Computed values

Sr2Cu2BiSb (C2/m, No. 12) by HSE06 hybrid DFT => formation energy -0.77 eV/atom
PbBiAsO5 (P-1, No. 2) by r2SCAN meta-GGA => formation energy -1.43 eV/atom